Relaxed structures from a DFT study of Ru on Zr's site at the coherent twin boundary through the cations on (111) in ZrN (Fm-3m)

They can include metastable forms and reference structures, such as a clean host or a free molecule. Learned potentials proposed many of the starting structures, and made any amorphous part.

A guest at one site (N126RuZr125), relaxed in r2SCAN:
252
Lattice="9.7285 0 0 -4.8643 8.4252 0 0 0 37.2119" pbc="T T T"
Zr 8.107 0.926 1.247
Zr 1.612 0.932 1.272
Zr 4.873 0.932 1.272
Zr -0.005 3.74 1.265
Zr 6.491 3.74 1.265
Zr 3.243 3.75 1.28
Zr -1.621 6.521 1.254
Zr 1.633 6.552 1.256
Zr 4.853 6.552 1.256
N 0.013 1.882 2.598
N 3.243 1.853 2.571
N 6.473 1.882 2.598
N 1.617 4.645 2.599
N 4.868 4.645 2.599
N -1.621 4.668 2.608
N -3.225 7.484 2.583
N -0.018 7.484 2.583
N 3.243 7.514 2.574
Zr 8.107 2.785 3.907
Zr 0.025 5.606 3.902
Zr 3.243 5.64 3.856
Zr 6.461 5.606 3.902
Zr -1.621 8.412 3.902
Zr 1.637 8.405 3.875
Zr 4.849 8.405 3.875
Zr 1.682 2.777 3.978
Zr 4.804 2.777 3.978
N 1.464 0.89 5.17
N 5.022 0.89 5.17
N 3.243 3.942 5.222
N -1.621 6.48 5.237
N 8.107 0.942 5.265
N 0.005 3.734 5.265
N 6.481 3.734 5.265
N 1.62 6.554 5.26
N 4.866 6.554 5.26
Ru 3.243 1.251 6.146
Zr 3.243 7.494 6.546
Zr 0.058 1.883 6.601
Zr 6.428 1.883 6.601
Zr 1.653 4.637 6.591
Zr 4.832 4.637 6.591
Zr -1.621 4.672 6.6
Zr -3.214 7.524 6.576
Zr -0.029 7.524 6.576
N 0.011 0.002 7.844
N 6.475 0.002 7.844
N 8.107 2.795 7.847
N -3.25 5.636 7.839
N 0.007 5.636 7.839
N 1.562 2.885 7.906
N 4.924 2.885 7.906
N 3.243 5.623 7.855
N -1.621 8.373 7.955
Zr 8.107 0.934 9.249
Zr 1.647 0.964 9.231
Zr 4.839 0.964 9.231
Zr 3.243 3.734 9.228
Zr -0.019 3.768 9.278
Zr 6.504 3.768 9.278
Zr -1.621 6.542 9.269
Zr 1.629 6.567 9.252
Zr 4.857 6.567 9.252
N 0.004 0.013 10.653
N 6.482 0.013 10.653
N -1.621 2.809 10.662
N 1.612 2.824 10.659
N 4.874 2.824 10.659
N -3.244 5.628 10.66
N 0.001 5.628 10.66
N 3.243 5.623 10.659
N -1.621 8.423 10.669
Zr 0.003 1.873 11.919
Zr 3.243 1.878 11.923
Zr 6.483 1.873 11.919
Zr -1.621 4.69 11.946
Zr 1.625 4.689 11.918
Zr 4.861 4.689 11.918
Zr -3.247 7.503 11.916
Zr 0.004 7.503 11.916
Zr 3.243 7.499 11.933
N 1.622 0.944 13.243
N 4.864 0.944 13.243
N 8.107 0.945 13.239
N 0.003 3.75 13.239
N 3.243 3.755 13.24
N 6.482 3.75 13.239
N -1.621 6.565 13.237
N 1.62 6.559 13.238
N 4.865 6.559 13.238
Zr 0.001 0.008 14.593
Zr 3.243 0.004 14.59
Zr 6.485 0.008 14.593
Zr -1.621 2.812 14.595
Zr 1.619 2.817 14.591
Zr 4.867 2.817 14.591
Zr -3.245 5.626 14.597
Zr 0.002 5.626 14.597
Zr 3.243 5.624 14.595
N 0.001 1.879 15.91
N 3.243 1.878 15.905
N 6.484 1.879 15.91
N -1.621 4.686 15.907
N 1.622 4.685 15.908
N 4.863 4.685 15.908
N -3.243 7.497 15.91
N 0 7.497 15.91
N 3.243 7.496 15.908
Zr 1.621 0.942 17.221
Zr 4.865 0.942 17.221
Zr 8.107 0.943 17.222
Zr 0 3.751 17.222
Zr 3.243 3.75 17.222
Zr 6.485 3.751 17.222
Zr -1.621 6.559 17.22
Zr 1.62 6.558 17.22
Zr 4.866 6.558 17.22
N 0 0.004 18.551
N 3.243 0.005 18.551
N 6.486 0.004 18.551
N -1.621 2.813 18.551
N 1.621 2.813 18.551
N 4.865 2.813 18.551
N -3.242 5.622 18.552
N -0.001 5.622 18.552
N 3.243 5.624 18.55
Zr 0.001 1.877 19.88
Zr 3.243 1.878 19.877
Zr 6.485 1.877 19.88
Zr -1.621 4.684 19.878
Zr 1.622 4.684 19.88
Zr 4.863 4.684 19.88
Zr -3.243 7.494 19.88
Zr 0 7.494 19.88
Zr 3.243 7.494 19.879
N 1.622 0.94 21.19
N 4.864 0.94 21.19
N 8.107 0.94 21.19
N 0 3.749 21.19
N 3.243 3.747 21.192
N 6.486 3.749 21.19
N -1.621 6.556 21.189
N 1.621 6.556 21.19
N 4.865 6.556 21.19
Zr -0.001 0.002 22.51
Zr 3.243 0.004 22.51
Zr 6.487 0.002 22.51
Zr -1.621 2.812 22.51
Zr 1.622 2.81 22.51
Zr 4.864 2.81 22.51
Zr -3.241 5.62 22.511
Zr -0.001 5.62 22.511
Zr 3.243 5.621 22.509
N 0.001 1.874 23.862
N 3.243 1.875 23.864
N 6.485 1.874 23.862
N -1.621 4.682 23.863
N 1.622 4.683 23.862
N 4.863 4.683 23.862
N -3.243 7.492 23.863
N 0 7.492 23.863
N 3.243 7.491 23.863
Zr 1.622 0.938 25.171
Zr 4.864 0.938 25.171
Zr 8.107 0.938 25.169
Zr -0.001 3.746 25.17
Zr 3.243 3.746 25.171
Zr 6.487 3.746 25.17
Zr -1.621 6.554 25.168
Zr 1.621 6.555 25.169
Zr 4.864 6.555 25.169
N 0 0 26.449
N 3.243 0 26.449
N 6.486 0 26.449
N 1.621 2.81 26.45
N 4.865 2.81 26.45
N 3.243 5.619 26.448
N -1.621 2.81 26.451
N -3.243 5.618 26.451
N 0 5.618 26.451
Zr 0 1.872 27.851
Zr 3.243 1.872 27.851
Zr 6.486 1.872 27.851
Zr -1.621 4.68 27.853
Zr 1.622 4.68 27.851
Zr 4.864 4.68 27.851
Zr -3.242 7.489 27.851
Zr -0.001 7.489 27.851
Zr 3.243 7.489 27.853
N 0.001 -0.001 29.253
N 3.243 0.001 29.253
N 6.485 -0.001 29.253
N 1.623 2.807 29.254
N 4.863 2.807 29.254
N 8.107 2.807 29.256
N -3.243 5.616 29.256
N 0 5.616 29.256
N 3.243 5.615 29.251
Zr 1.62 0.933 30.533
Zr 4.866 0.933 30.533
Zr 8.107 0.933 30.531
Zr 0.001 3.742 30.528
Zr 3.243 3.746 30.534
Zr 6.485 3.742 30.528
Zr -1.621 6.554 30.53
Zr 1.624 6.552 30.529
Zr 4.861 6.552 30.529
N -0.001 1.876 31.841
N 3.243 1.868 31.834
N 6.486 1.876 31.841
N -1.621 4.676 31.841
N 1.617 4.676 31.841
N 4.869 4.676 31.841
N -3.238 7.485 31.839
N -0.005 7.485 31.839
N 3.243 7.487 31.842
Zr 3.243 0.003 33.198
Zr 1.627 2.802 33.195
Zr 4.859 2.802 33.195
Zr 8.107 2.801 33.197
Zr 0.004 5.618 33.193
Zr 3.243 5.614 33.192
Zr 6.482 5.618 33.193
Zr -4.861 8.421 33.189
Zr 1.619 8.421 33.189
N 1.615 0.931 34.513
N 4.87 0.931 34.513
N 8.107 0.932 34.51
N -0.001 3.742 34.504
N 3.243 3.748 34.513
N 6.487 3.742 34.504
N -1.621 6.546 34.507
N 1.624 6.549 34.516
N 4.862 6.549 34.516
Zr 0 1.874 35.828
Zr 3.243 1.869 35.821
Zr 6.486 1.874 35.828
Zr -1.621 4.676 35.829
Zr 1.615 4.672 35.826
Zr 4.87 4.672 35.826
Zr -3.239 7.483 35.824
Zr -0.004 7.483 35.824
Zr 3.243 7.489 35.821
N 3.243 5.605 37.134
N -4.858 8.423 37.14
N 1.615 8.423 37.14
N 1.629 2.802 37.162
N 4.857 2.802 37.162
N 8.107 2.802 37.155
N 0.007 5.614 37.151
N 6.479 5.614 37.151
N -1.621 8.421 37.161

A guest at one site (N126RuZr125), relaxed in r2SCAN:
252
Lattice="9.7285 0 0 -4.8643 8.4252 0 0 0 37.2119" pbc="T T T"
Zr -0.002 3.787 1.207
Zr -1.586 6.53 1.207
Zr 1.582 6.53 1.207
Zr 1.597 0.922 1.301
Zr 4.862 0.92 1.269
Zr 8.128 0.922 1.301
Zr 3.228 3.75 1.269
Zr 6.497 3.751 1.269
Zr 4.863 6.577 1.301
N -0.002 1.961 2.452
N -3.167 7.443 2.452
N 3.163 7.442 2.451
N 3.243 1.872 2.592
N 6.482 1.872 2.592
N -1.638 4.67 2.601
N 1.635 4.671 2.601
N 4.862 4.677 2.592
N -0.002 7.505 2.601
Zr -1.571 2.741 3.894
Zr 1.568 2.741 3.894
Zr 4.862 2.807 3.921
Zr -0.002 5.615 3.87
Zr -3.276 5.693 3.894
Zr 3.273 5.694 3.894
Zr -1.706 8.412 3.894
Zr 1.703 8.412 3.894
Ru 4.86 8.423 4.644
N 4.862 0.928 5.243
N 3.236 3.746 5.243
N 6.489 3.746 5.243
N 1.755 1.013 5.302
N 7.97 1.013 5.303
N -0.002 3.75 5.257
N 4.863 6.395 5.303
N -1.618 6.548 5.257
N 1.614 6.548 5.257
Zr -0.002 1.848 6.552
Zr 3.243 1.872 6.622
Zr 6.482 1.872 6.621
Zr -1.628 4.676 6.564
Zr 1.624 4.676 6.564
Zr 4.862 4.677 6.621
Zr -3.265 7.499 6.552
Zr -0.002 7.493 6.564
Zr 3.261 7.499 6.553
N -1.612 2.804 7.845
N 1.608 2.804 7.845
N -3.242 5.626 7.845
N -0.002 5.615 7.838
N 3.238 5.626 7.845
N -1.632 8.416 7.845
N 1.628 8.416 7.845
N 4.862 2.807 7.852
N 4.862 8.424 7.909
Zr 1.619 0.934 9.262
Zr 4.862 0.928 9.259
Zr 8.106 0.934 9.262
Zr -0.002 3.75 9.253
Zr 3.235 3.746 9.259
Zr 6.49 3.746 9.26
Zr -1.617 6.548 9.253
Zr 1.613 6.548 9.253
Zr 4.862 6.552 9.262
N 3.241 0.001 10.658
N 6.484 0.001 10.658
N 1.622 2.806 10.658
N 4.862 2.807 10.657
N 8.103 2.806 10.658
N -0.002 5.615 10.656
N 3.243 5.614 10.658
N 6.481 5.614 10.658
N 4.862 8.424 10.668
Zr -0.002 1.872 11.938
Zr 3.24 1.87 11.939
Zr 6.485 1.87 11.939
Zr -1.622 4.68 11.934
Zr 1.618 4.68 11.934
Zr 4.862 4.68 11.939
Zr -3.244 7.487 11.938
Zr -0.002 7.486 11.934
Zr 3.24 7.487 11.938
N 1.62 0.935 13.243
N 4.862 0.932 13.239
N 8.105 0.935 13.243
N -0.002 3.745 13.243
N 3.239 3.744 13.239
N 6.486 3.744 13.239
N -1.622 6.551 13.243
N 1.618 6.551 13.243
N 4.862 6.551 13.243
Zr 1.62 2.806 14.594
Zr 4.862 2.807 14.593
Zr 8.105 2.806 14.594
Zr -0.002 5.615 14.593
Zr 3.242 5.615 14.594
Zr 6.483 5.615 14.594
Zr -1.624 8.424 14.594
Zr 1.62 8.424 14.594
Zr 4.862 8.424 14.593
N -0.002 1.871 15.914
N 3.241 1.871 15.914
N 6.484 1.871 15.914
N -1.623 4.679 15.912
N 1.619 4.679 15.912
N 4.862 4.679 15.914
N -3.245 7.487 15.914
N -0.002 7.487 15.912
N 3.241 7.487 15.914
Zr 1.619 0.934 17.224
Zr 4.862 0.935 17.225
Zr 8.105 0.934 17.224
Zr -0.002 3.743 17.225
Zr 3.241 3.743 17.225
Zr 6.484 3.743 17.225
Zr -1.623 6.551 17.225
Zr 1.62 6.551 17.225
Zr 4.862 6.552 17.224
N 1.62 2.806 18.552
N 4.862 2.807 18.551
N 8.105 2.806 18.552
N -0.002 5.615 18.551
N 3.242 5.615 18.552
N 6.483 5.615 18.552
N -1.624 8.424 18.552
N 1.62 8.424 18.552
N 4.862 8.424 18.552
Zr -0.002 1.872 19.878
Zr 3.241 1.871 19.878
Zr 6.483 1.871 19.878
Zr -1.622 4.68 19.878
Zr 1.619 4.68 19.878
Zr 4.862 4.679 19.878
Zr -3.244 7.487 19.878
Zr -0.002 7.487 19.878
Zr 3.24 7.487 19.879
N 1.619 0.934 21.189
N 4.862 0.934 21.189
N 8.106 0.934 21.189
N -0.002 3.743 21.191
N 3.241 3.743 21.189
N 6.484 3.743 21.189
N -1.624 6.552 21.191
N 1.62 6.552 21.191
N 4.862 6.552 21.189
Zr 3.241 0 22.51
Zr 6.484 0 22.51
Zr 1.62 2.806 22.51
Zr 4.862 2.807 22.511
Zr 8.104 2.806 22.51
Zr -0.002 5.615 22.509
Zr 3.242 5.615 22.51
Zr 6.483 5.615 22.51
Zr 4.862 8.424 22.512
N -0.002 1.871 23.86
N 3.241 1.871 23.86
N 6.484 1.871 23.86
N -1.623 4.679 23.86
N 1.619 4.679 23.86
N 4.862 4.679 23.86
N -3.244 7.487 23.86
N -0.002 7.487 23.86
N 3.24 7.487 23.86
Zr 1.62 0.935 25.165
Zr 4.862 0.935 25.165
Zr 8.105 0.935 25.165
Zr -0.002 3.743 25.165
Zr 3.242 3.743 25.165
Zr 6.483 3.743 25.165
Zr -1.623 6.551 25.165
Zr 1.619 6.551 25.165
Zr 4.862 6.551 25.165
N 1.619 2.806 26.447
N 4.862 2.807 26.447
N 8.106 2.806 26.447
N -0.002 5.615 26.448
N 3.241 5.616 26.447
N 6.484 5.616 26.447
N -1.624 8.423 26.447
N 1.621 8.423 26.447
N 4.862 8.424 26.445
Zr -0.002 1.871 27.848
Zr 3.242 1.871 27.847
Zr 6.483 1.871 27.847
Zr -1.624 4.679 27.847
Zr 1.62 4.679 27.847
Zr 4.862 4.678 27.847
Zr -3.244 7.487 27.848
Zr -0.002 7.488 27.847
Zr 3.241 7.487 27.848
N 3.24 0.001 29.249
N 6.485 0.001 29.249
N 1.622 2.805 29.249
N 4.862 2.807 29.249
N 8.103 2.805 29.249
N 3.244 5.615 29.249
N 6.481 5.614 29.249
N 4.862 8.424 29.246
N -0.002 5.615 29.253
Zr 1.619 0.934 30.523
Zr 4.862 0.935 30.528
Zr 8.106 0.934 30.523
Zr -0.002 3.742 30.516
Zr 3.241 3.743 30.528
Zr 6.484 3.743 30.528
Zr -1.624 6.552 30.516
Zr 1.621 6.552 30.516
Zr 4.863 6.553 30.523
N -0.002 1.876 31.833
N 3.241 1.871 31.829
N 6.484 1.871 31.829
N -1.623 4.68 31.831
N 1.619 4.68 31.831
N 4.862 4.679 31.829
N -3.24 7.485 31.833
N -0.002 7.487 31.831
N 3.237 7.485 31.833
Zr 3.239 0.007 33.187
Zr 6.486 0.007 33.187
Zr 1.626 2.801 33.187
Zr 4.863 2.807 33.185
Zr 8.099 2.801 33.187
Zr -0.002 5.615 33.174
Zr 3.249 5.613 33.187
Zr 6.476 5.613 33.187
Zr 4.862 8.424 33.193
N 1.617 0.933 34.511
N 4.863 0.934 34.5
N 8.108 0.933 34.511
N -0.002 3.74 34.491
N 3.24 3.744 34.5
N 6.485 3.744 34.501
N -1.625 6.553 34.491
N 1.622 6.553 34.491
N 4.863 6.554 34.511
Zr -0.002 1.876 35.813
Zr 3.245 1.873 35.814
Zr 6.48 1.873 35.814
Zr -1.62 4.681 35.804
Zr 1.617 4.681 35.804
Zr 4.862 4.675 35.814
Zr -3.24 7.485 35.813
Zr -0.002 7.484 35.804
Zr 3.237 7.485 35.813
N 3.232 0.007 37.144
N 6.493 0.007 37.144
N 1.622 2.795 37.144
N 8.103 2.795 37.144
N -0.002 5.615 37.085
N 3.253 5.619 37.144
N 6.472 5.619 37.144
N 4.863 8.424 37.143
N 4.863 2.807 37.165

A guest at one site (N126RuZr125), relaxed in r2SCAN:
252
Lattice="9.7285 0 0 -4.8643 8.4252 0 0 0 37.2119" pbc="T T T"
Ru 1.621 0.318 0.85
Zr 4.802 0.94 1.294
Zr 8.169 0.94 1.294
Zr 0.029 3.699 1.287
Zr 3.213 3.699 1.287
Zr 6.486 3.73 1.303
Zr -1.647 6.582 1.275
Zr 1.621 6.559 1.252
Zr 4.89 6.582 1.275
N 6.486 1.857 2.573
N -1.606 4.699 2.566
N 1.621 4.696 2.595
N 4.849 4.699 2.566
N -0.002 7.48 2.583
N 3.245 7.48 2.583
N -0.068 1.966 2.686
N 3.31 1.966 2.686
N -3.243 7.432 2.706
Zr 0.027 0.045 3.849
Zr 3.216 0.045 3.849
Zr 6.486 0.019 3.904
Zr 1.621 2.795 3.871
Zr -0.015 5.625 3.913
Zr 3.257 5.625 3.913
Zr 6.486 5.574 3.933
Zr 4.916 2.849 3.954
Zr 8.056 2.849 3.954
N 4.843 0.933 5.255
N 8.128 0.933 5.255
N 1.621 0.95 5.254
N 0.014 3.754 5.262
N 3.228 3.754 5.262
N 6.486 3.78 5.321
N -1.618 6.586 5.257
N 1.621 6.568 5.252
N 4.861 6.586 5.257
Zr -0.003 1.89 6.57
Zr 3.246 1.89 6.57
Zr 6.486 1.9 6.567
Zr -1.63 4.687 6.582
Zr 1.621 4.702 6.578
Zr 4.873 4.687 6.582
Zr -3.243 7.504 6.561
Zr 0.006 7.501 6.578
Zr 3.237 7.501 6.578
N 0.001 0.014 7.84
N 3.242 0.014 7.84
N 6.486 0.014 7.847
N 1.621 2.817 7.843
N 0 5.632 7.849
N 3.243 5.632 7.849
N -1.618 2.819 7.86
N 4.861 2.819 7.86
N -3.243 5.637 7.855
Zr 1.621 0.946 9.248
Zr 4.864 0.947 9.248
Zr 8.107 0.947 9.248
Zr 0.003 3.756 9.251
Zr 3.24 3.756 9.251
Zr 6.486 3.756 9.259
Zr -1.622 6.567 9.25
Zr 1.621 6.564 9.254
Zr 4.865 6.567 9.25
N -0.001 0.009 10.651
N 3.244 0.009 10.651
N 6.486 0.011 10.653
N -1.621 2.817 10.655
N 1.621 2.818 10.652
N 4.864 2.817 10.655
N -3.243 5.626 10.653
N 0 5.626 10.653
N 3.243 5.626 10.653
Zr 0 1.88 11.93
Zr 3.243 1.88 11.93
Zr 6.486 1.88 11.937
Zr -1.621 4.69 11.935
Zr 1.621 4.689 11.94
Zr 4.864 4.69 11.935
Zr -3.243 7.496 11.933
Zr 0 7.496 11.935
Zr 3.243 7.496 11.935
N 1.621 0.944 13.239
N 4.864 0.944 13.24
N 8.108 0.944 13.24
N -0.002 3.749 13.24
N 3.244 3.749 13.24
N 6.486 3.751 13.24
N -1.622 6.56 13.24
N 1.621 6.561 13.24
N 4.865 6.56 13.24
Zr -0.001 0.005 14.59
Zr 3.243 0.005 14.59
Zr 6.486 0.003 14.591
Zr -1.621 2.815 14.592
Zr 1.621 2.815 14.591
Zr 4.864 2.815 14.592
Zr -3.243 5.621 14.591
Zr 0.001 5.623 14.591
Zr 3.242 5.623 14.591
N 0 1.875 15.912
N 3.242 1.875 15.912
N 6.486 1.876 15.911
N -1.621 4.685 15.913
N 1.621 4.685 15.913
N 4.864 4.685 15.913
N -3.243 7.494 15.911
N 0 7.493 15.914
N 3.243 7.493 15.914
Zr 1.621 0.94 17.224
Zr 4.864 0.939 17.224
Zr 8.107 0.939 17.224
Zr 0 3.747 17.223
Zr 3.243 3.747 17.223
Zr 6.486 3.748 17.223
Zr -1.621 6.555 17.223
Zr 1.621 6.556 17.223
Zr 4.864 6.555 17.223
N 0 0.001 18.551
N 3.243 0.001 18.551
N 6.486 0.001 18.552
N -1.622 2.81 18.552
N 1.621 2.811 18.552
N 4.865 2.81 18.552
N -3.243 5.618 18.552
N 0 5.619 18.552
N 3.242 5.619 18.552
Zr 0 1.872 19.879
Zr 3.242 1.872 19.879
Zr 6.486 1.873 19.88
Zr -1.622 4.681 19.88
Zr 1.621 4.681 19.88
Zr 4.864 4.681 19.88
Zr -3.243 7.49 19.879
Zr 0 7.49 19.88
Zr 3.243 7.49 19.88
N 1.621 0.935 21.192
N 4.864 0.935 21.191
N 8.107 0.935 21.191
N 0 3.743 21.191
N 3.243 3.743 21.191
N 6.486 3.743 21.19
N -1.622 6.552 21.191
N 1.621 6.552 21.192
N 4.864 6.552 21.191
Zr 1.621 2.807 22.512
Zr 4.865 2.806 22.512
Zr 8.106 2.806 22.512
Zr 0 5.614 22.513
Zr 3.243 5.614 22.513
Zr 6.486 5.614 22.512
Zr -1.621 8.423 22.512
Zr 1.621 8.424 22.512
Zr 4.864 8.423 22.512
N 0 1.869 23.863
N 3.243 1.869 23.863
N 6.486 1.868 23.863
N -1.621 4.678 23.864
N 1.621 4.678 23.864
N 4.864 4.678 23.864
N -3.243 7.485 23.863
N 0 7.485 23.864
N 3.242 7.485 23.864
Zr 1.621 0.931 25.169
Zr 4.865 0.932 25.17
Zr 8.106 0.932 25.17
Zr -0.001 3.74 25.171
Zr 3.243 3.74 25.171
Zr 6.486 3.739 25.167
Zr -1.622 6.548 25.17
Zr 1.621 6.548 25.172
Zr 4.864 6.548 25.17
N 1.621 2.803 26.45
N 4.865 2.803 26.448
N 8.107 2.803 26.448
N 6.486 5.611 26.448
N 0 5.611 26.45
N 3.243 5.611 26.45
N -1.622 8.419 26.451
N 1.621 8.419 26.45
N 4.865 8.419 26.451
Zr 0 1.864 27.851
Zr 3.242 1.864 27.851
Zr 6.486 1.864 27.852
Zr -1.621 4.673 27.851
Zr 1.621 4.672 27.854
Zr 4.864 4.673 27.851
Zr -3.243 7.482 27.852
Zr 0 7.481 27.851
Zr 3.243 7.481 27.851
N 4.866 2.799 29.248
N 8.106 2.799 29.248
N 1.621 2.802 29.257
N 0.002 5.606 29.255
N 3.241 5.606 29.255
N 6.486 5.605 29.251
N -1.619 8.414 29.257
N 1.621 8.415 29.252
N 4.862 8.414 29.257
Zr 1.621 0.926 30.52
Zr 4.868 0.931 30.533
Zr 8.103 0.931 30.533
Zr -0.008 3.731 30.532
Zr 3.25 3.731 30.532
Zr 6.486 3.731 30.544
Zr -1.622 6.536 30.527
Zr 1.621 6.547 30.535
Zr 4.865 6.536 30.527
N 0.011 1.857 31.848
N 3.232 1.857 31.848
N 6.486 1.853 31.842
N -1.612 4.674 31.836
N 1.621 4.66 31.822
N 4.855 4.674 31.836
N -3.243 7.482 31.846
N -0.009 7.479 31.827
N 3.252 7.479 31.827
Zr 1.621 2.809 33.205
Zr 4.873 2.798 33.193
Zr 8.098 2.798 33.193
Zr 0.012 5.605 33.182
Zr 3.231 5.605 33.182
Zr 6.486 5.573 33.181
Zr -1.605 8.412 33.195
Zr 1.621 8.408 33.173
Zr 4.848 8.412 33.195
N 1.621 0.911 34.495
N 4.848 0.938 34.525
N 8.124 0.938 34.525
N -0.002 3.698 34.527
N 3.244 3.698 34.527
N 6.486 3.728 34.535
N -1.639 6.54 34.509
N 4.882 6.54 34.509
N 1.621 6.565 34.501
Zr 6.486 1.843 35.826
Zr -1.599 4.659 35.822
Zr 1.621 4.695 35.775
Zr 4.842 4.659 35.822
Zr -3.243 7.466 35.82
Zr 0.015 7.463 35.789
Zr 3.228 7.463 35.789
Zr 0.058 1.837 35.902
Zr 3.185 1.837 35.902
N 1.621 2.973 37.143
N 6.486 5.544 37.137
N -1.467 8.367 37.077
N 4.709 8.367 37.077
N 6.486 0 37.169
N 4.862 2.797 37.162
N 8.109 2.797 37.162
N -0.004 5.61 37.169
N 3.247 5.61 37.169
